Calculated properties

amorphous-phase InGaZnO4, O atom (bonded to 1 In and 2 Ga; to 2 In and 2 Ga without the defect; 2.25 Å from the defect) at an O vacancy holding one H (charge +1; as H on metal; the missing O was bonded to 1 In and 2 Ga; nearest metals Ga at 1.9 Å, Ga at 2.1 Å, In at 2.3 Å, Zn at 2.8 Å and Zn at 3.1 Å) by r2SCAN (remark: such values missed their lab check; a learned potential made the glass; includes a lasting rearrangement of the glass) => ¹⁷O quadrupole coupling constant (C_Q) 5.20 MHz, EFG asymmetry parameter η 0.26
amorphous In-Ga oxide (In:Ga = 1:5), O atom (bonded to 2 In and 2 Ga; 3.19 Å from the defect) at an O vacancy (charge 0; the missing O was bonded to 3 Ga; nearest metals Ga at 1.4 Å, Ga at 1.5 Å, Ga at 2.3 Å, Ga at 2.7 Å and Ga at 3.4 Å) by HSE06 on r2SCAN geometries (remark: such values missed their lab check; a learned potential made the glass; includes a lasting rearrangement of the glass) => ¹⁷O quadrupole coupling constant (C_Q) -2.07 MHz
amorphous In-Ga-Zn oxide (In:Ga:Zn = 5:1:6), O atom (bonded to 1 In, 1 Ga and 2 Zn; 3.51 Å from the defect) at interstitial H (charge -1; as H on metal; nearest metals Ga at 1.6 Å, Ga at 2.4 Å, Zn at 2.4 Å, Zn at 2.9 Å and In at 3.2 Å) by r2SCAN (remark: such values missed their lab check; a learned potential made the glass; usually not the lowest form at this charge) => ¹⁷O quadrupole coupling constant (C_Q) 1.61 MHz, EFG asymmetry parameter η 0.66